{"compound": "hydroxylated α-cristobalite SiO₂(101) (4.9 OH/nm², single silanols)", "system": "etch step (*CH2)SiF3 + HF(g) + NH3(g) → *CH3 + NH3(g) + SiF4(g) (HF breaking the last Si-C back bond, with NH3 as the proton's relay), in-plane cell area of 1.63 nm²", "method": "rev-vdW-DF2//r2SCAN+rVV10", "remark": "not checked against measurements; a proton is already shared or passed in the adsorbed state", "total binding energy of the two coadsorbed reactants relative to the free molecules and surface (negative if bound) [eV]": -1.62}
{"compound": "(10-10)-oriented β-Si₃N₄ covered by NH₂ and NH species at respective areal densities of 4.5 and 4.5 per nm²", "system": "etch step (*N)3Si(NH2) + HF(g) + NH3(g) → (*N)3SiF + NH3(g) + NH3(g) (HF replacing NH2, with NH3 as the proton's relay), in-plane cell area of 1.32 nm²", "method": "HSE06-D3(BJ)//r2SCAN+rVV10", "remark": "not checked against measurements; a proton is already shared or passed in the adsorbed state", "total binding energy of the two coadsorbed reactants relative to the free molecules and surface (negative if bound) [eV]": -1.41}